formula, case, method, remark, "Δ(E_vac − E_VBM) relative to the bare film (bulk VBM, mean of the two faces) [eV]"
"free-standing ZrO2 slab (parent phase: non-polar orthorhombic Pbcn, orientation: (110), cation layers: 4)", "3 adsorbed H2O per face per 39 Å² surface unit cell, indices based on a 5.0 × 5.6 × 5.2 Å unit cell", r²SCAN+rVV10, not checked against measurements; the Pbcn crystal isn't quite a minimum; the bare film is only metastable; it may have no barrier to the lower form; some molecules are loosely bound and turn easily; sensitive to the arrangement of H; only metastable, 0.73
"slab model of the orthorhombic Pca21 HfO2 (011) surface (free-standing, 8 cation layers)", "polar axis [001], 37 Å² surface cell with 1 × (N substituted for O on the P+ surface, H⁺ adsorbed on the P− surface)", r²SCAN+rVV10, not checked against measurements; the bare film is only metastable; sensitive to the arrangement of H, -0.04